Formula; Symmetry; Method; Electronic DOS at the Fermi energy [per eV per atom]
Th2OsZn; P21/m; r2SCAN; 0.67
filled skutterudite LaFe4As12; Im-3; r2SCAN; 0.41
Hf4NS5; C2/m, monoclinic; r2SCAN; 0.22
MnIr3Al2; P4/mmm; r2SCAN; 0.21
ScPtAlSi; Cmc21, orthorhombic; r2SCAN; 0.25
EuCu4P3; P4/mmm, tetragonal; r2SCAN; 0.30
Y6CoSb2; P-62m; r2SCAN+rVV10; 0.54
Mg4TiZn5; P4/mmm, tetragonal; r2SCAN; 0.38